Simulation summary

[harmonic transition-state theory on RPBE//rev-vdW-DF2] CH3CHNHCH3* dissociation to CH3CNHCH3* + H* at the (0001) surface of ruthenium: log10 kf(200 °C) in s⁻¹ = 10.2, log10 kf(300 °C) in s⁻¹ = 10.7, log10 kf(400 °C) in s⁻¹ = 11.0, log10 of the backward rate constant in site⁻¹ s⁻¹ at 300 °C and unit coverages = 7.9
[rev-vdW-DF2] MoCp(CO)2(NO) adsorbed on Mo(110) precovered with 9.1 NH per nm², 1.75 nm² surface supercell: minimum Mo(ads)-Mo(surf) bond distance = 2.76 Å, smallest bond length between C of the adsorbate and Mo of the surface = 2.13 Å, smallest bond length between O of the adsorbate and Mo of the surface = 2.11 Å, smallest bond length between N of the adsorbate and Mo of the surface = 2.08 Å, longest molybdenum-carbon bond length in the adsorbate = 2.38 Å, longest intra-adsorbate C-C bond length = 1.43 Å
[ωB97X-D3(BJ)] vapor-phase ligand metathesis of AlCl3 with Al(C2H5)3 giving Al(C2H5)Cl2 and Al(C2H5)2Cl: length of the newly formed Al–C bond in the first product = 1.93 Å, Mayer bond order of the new Al-C bond in the first product = 1.09, Hirshfeld charge q(Al) in the first product = 0.55 e, length of the newly formed Al–Cl bond in the second product = 2.11 Å, Mayer's bond order for the new aluminum-chlorine bond in the second-listed product = 1.14, Hirshfeld charge of the aluminum atom in the second product = 0.56 e
[r2SCAN-D4//ωB97X-D3(BJ)] the gas-phase dissociative ionization e⁻ + BH3(NCMe) → BH3 + MeCN⁺ + 2 e⁻, NCMe: acetonitrile (remark: not checked against measurements): thermochemical reaction threshold ΔE(0 K) = 12.72 eV
[LAK + Landauer transport] Ti on the Cu site at the (112)[1-10] symmetric tilt grain boundary of θ-CuAl2, GB solute coverage = 1.21 atoms nm⁻² (remark: the same calculation in r2SCAN missed its lab check on pure metals' clean boundaries; may include another fault beside the boundary; a lower structure may exist; may not be converged): change in specific resistance relative to the clean grain boundary = 0.204 fΩ m², ASR (area-specific resistance) = 0.816 fΩ m², mean reflection coefficient for electrons = 44.3 %, Landauer conductance per unit cross-sectional area = 0.5427 ×10¹⁵ S/m²
[rev-vdW-DF2//r2SCAN+rVV10] a-Al2O3 with a surface OH coverage of 7.2 per nm², reaction MoCl5 → MoCl4* + Cl* at a full inhibitor layer of isopropanol (bound by iPrOH + OH* → C3H7O* + H2O; 3.6 per nm²), less one molecule per cell,, 1.11 nm² surface unit cell (remark: not checked against measurements; a product has no bond to the surface, and might desorb; a surface atom is drawn up, over an unknown barrier; one patch of a glass that a learned potential made; other bonds change too; the slab has a lower form): reaction energy from the separated reactants to the adsorbed products = -1.66 eV
[transition-state theory on rev-vdW-DF2//r2SCAN+rVV10] bare Cu(111), reaction C2H5S* + H2 → EtSH + H* at a full inhibitor layer of ethanethiol (bound by EtSH → C2H5S* + ½ H2; 6.1 per nm²), 1.48 nm² cell, gas at 10 Pa (remark: r2SCAN+rVV10 missed its lab check on layers' densities and losses; a higher saddle may lie on the way): Arrhenius activation energy at 250 °C, relative to the adsorbed state = 0.93 eV, log k (base 10, k in s⁻¹) for the surface reaction from the adsorbed state at 250 °C = -0.1, log10(k_−1/s⁻¹) for the reverse step at 250 °C = 9.1, log10 of the reaction probability at 250 °C = -11.6
[r2SCAN-D4//PBE0-D3(BJ)] gas-phase reaction Ru(hfac)2(CO)2 → Ru(hfac)(CO)2 + hfac, hfac: hexafluoroacetylacetonate (remark: not checked against measurements): enthalpy change for the reaction at 298 K = 343.7 kJ mol⁻¹
[r2SCAN with half a core hole] amorphous Ga2O3, O atom (neighbours Ga at 1.82 Å (which has 4 O), Ga at 1.84 Å (5 O), Ga at 1.85 Å (4 O)), defect-free, quenched sample 1, 1 eV broadening, energy scale calibrated to ZnO's measured peak (remark: not checked against measurements; a learned potential made the glass): σ_peak (O K-edge absorption, 1st of 3 peaks) = 1.47 Mb, cross section at the 2nd of 3 maxima in the O K-edge NEXAFS = 1.28 Mb, σ_abs at the 3rd of 3 O K-edge peaks = 0.47 Mb
[rev-vdW-DF2//r2SCAN+rVV10] a-SiO2 with a surface OH coverage of 4.1 per nm², (cyclopentadienyl)tris(dimethylamido)hafnium adsorbed on a full inhibitor layer of butanoic acid (bound by nPrCOOH + OH* → C4H7O2* + H2O; 3.4 per nm²), 1.45 nm² surface unit cell (remark: not checked against measurements; one patch of a glass that a learned potential made; the slab has a lower form): molecular adsorption energy (negative if bound) = -0.79 eV
[PBEsol on r2SCAN+rVV10 geometries] SrTiO3 perovskite containing 1 strontium vacancy and 1 oxygen vacancy per 4 formula units, lowest-energy configuration found, zero stress, space group P1, pseudocubic axes with a ≤ b ≤ c (remark: this method missed its lab check): clamped-ion permittivity ε∞,a = 5.45, optical dielectric constant along the b axis = 5.05, optical permittivity ε∞ along c = 5.21
[PBEsol] Pca2₁ HfO2 with Al on 6.25% and Nb on 6.25% of the cation sites, zero external stress, single Hf28Al2Nb2O64 SQS cell, concerted ferroelectric switching by O migration across the cation layers via Pbcm (remark: the same calculation in r2SCAN+rVV10 missed its lab check; real films switch at far lower fields): homogeneous-switching coercive field from the path's steepest slope, forward = 16.4 MV/cm, intrinsic switching field from the maximum slope of the energy path, backward = 15.7 MV/cm
[r²SCAN] amorphous InGaZnO4 of low density (5.53 g/cm³), Zn atom (bonded to 5 O at 1.86 to 2.47 Å), defect-free, quenched sample 3 (remark: such values missed their lab check; a learned potential made the glass): nuclear quadrupole coupling constant C_Q of ⁶⁷Zn = -37.8 MHz, quadrupolar asymmetry parameter ηQ = 0.62
[HSE06 on r2SCAN geometries] amorphous In-Ga-Zn oxide (In:Ga:Zn = 1:2:1), O atom (of a hydroxyl; neighbours Ga at 1.92 Å (which has 4 O), Ga at 1.99 Å (5 O); H at 0.981 Å; 0.98 Å from the defect) at interstitial H (charge +1; as a hydroxyl; nearest metals Ga at 2.4 Å, Ga at 2.4 Å, Ga at 2.7 Å, Ga at 2.8 Å and Ga at 3.2 Å) (remark: such values missed their lab check; a learned potential made the glass; includes a lasting rearrangement of the glass; the sign means little, as η is near 1): ¹⁷O quadrupole coupling constant (C_Q) = 6.22 MHz, quadrupolar asymmetry parameter ηQ = 0.87
[ωB97M-V//r2SCAN+rVV10] β-phase Si3N4(0001) with mixed surface termination, 6.0 NH2 plus 6.0 NH per nm², etch step (*N)2(*NH)Si(NH2) + HBr(g) → (*N)2(*NH)SiBr + NH3(g) (HBr replacing NH2), surface unit cell of 1.50 nm² (remark: r2SCAN+rVV10 missed its lab check on barriers; a higher saddle may lie on the way; the saddle covers only a later part of the step): Ea from the initial state of the path = 1.87 eV, ΔETS (relative to the separated reactants) = 0.79 eV
[HISS + transition-state theory with a kT/h prefactor] O vacancy in the near-interface region of SiO2 on strained Si0.75Ge0.25(001) (matched to Si), 2.0 Å into the amorphous SiO2 from interface 1, total charge 0, reaction: Si-Si + H2 → Si-H + H-Si (remark: one path at one site in one model; may include a change elsewhere in the stack; the reactants have a lower arrangement; not checked against measurements): lg(kf/s⁻¹), ZPE-corrected, at 125 °C = -11.0, lg(kf/s⁻¹), ZPE-corrected, at 400 °C = -1.0